Calculated properties

Within r2SCAN, a (1 0 0) slab of YBC<sub>5</sub> (space group Amm2, orthorhombic) is found to have a work function φ of 3.36 eV. Within r2SCAN, a (10-14) slab of hafnium vanadium boride Hf<sub>3</sub>VB<sub>8</sub> (space group P6/mmm, hexagonal) is found to have a work function φ of 4.36 eV. A (1 1 2) slab of ScZrNi<sub>4</sub>B<sub>4</sub>C<sub>2</sub> (space group P4/mmm, tetragonal) (no spin) was studied in r2SCAN, where its work function φ equals 4.49 eV. Within r2SCAN+rVV10, a (1 0 0) slab of Ir<sub>3</sub>Ge<sub>2</sub>Te (space group P2<sub>1</sub>/c, monoclinic) is found to have a work function φ of 4.78 eV. Within r2SCAN, a (10-13) slab of barium beryllium silicide BaBeSi (space group P6<sub>3</sub>/mmc, hexagonal) is found to have a work function φ of 2.38 eV. Within PBEsol, a (01-15) slab of Hf-Ti-Nb-Mo compound HfTi<sub>2</sub>Nb<sub>4</sub>Mo (space group R-3m, rhombohedral) is found to have a work function φ of 4.20 eV. Within r2SCAN+rVV10, a (0 1 0) slab of Li-In-Sn compound Li<sub>3</sub>InSn<sub>2</sub> (space group Cmcm, orthorhombic) is found to have a work function φ of 3.15 eV. Within r2SCAN, the (11-20) surface of Sc3Pt2AuSnSb2 (space group P3m1) is found to have a work function φ of 4.05 eV. Within r2SCAN, a (0 0 1) slab of strontium lanthanum carbide SrLaC<sub>4</sub> (space group Imma, orthorhombic) is found to have a work function φ of 2.35 eV. Within r2SCAN, the (31-1) surface of HfZrC (space group C2/m) is found to have a work function φ of 3.62 eV. A (1 0 -1) slab of Sc<sub>4</sub>SiTe<sub>3</sub> (space group P2/c, monoclinic) was studied in r2SCAN, where its work function φ equals 3.53 eV. The (101) surface of MnP-type WP (space group Pnma) was studied in r2SCAN, where its work function φ equals 4.72 eV. Within r2SCAN, the (31-1) surface of Ta2W3Si10 (space group C2/m) is found to have a work function φ of 5.05 eV. A (1 0 1) slab of Sc<sub>4</sub>HO<sub>2</sub> (space group P-42m, tetragonal) was studied in r2SCAN+rVV10, where its work function φ equals 2.91 eV. A (2 1 1) slab of tantalum indium antimonide Ta<sub>6</sub>InSb (space group Pm-3, cubic) was studied in PBEsol, where its work function φ equals 4.07 eV. A (1 1 1) slab of iridium indium germanide Ir<sub>3</sub>In<sub>3</sub>Ge<sub>4</sub> (space group Im-3m, cubic) was studied in r2SCAN, where its work function φ equals 4.31 eV.